{"formula": "sphalerite zinc telluride", "case": "substitutional Mo on the Zn site", "xc": "r2SCAN+rVV10", "remark": "the spin is unsure; this charge state isn't settled", "m_loc(Mo), q = +2, PAW-sphere projection [μB]": 1.82, "m_loc(Mo), q = +1, PAW-sphere projection [μB]": 2.46, "m_loc(Mo), q = -1, PAW-sphere projection [μB]": 0.89}
{"formula": "tetragonal barium metatitanate", "case": "substitutional Mo on the Ba site", "xc": "r²SCAN", "remark": "the perfect host is probably unstable at 0 K; the spin is unsure", "m_loc(Mo), q = +1, PAW-sphere projection [μB]": 2.50}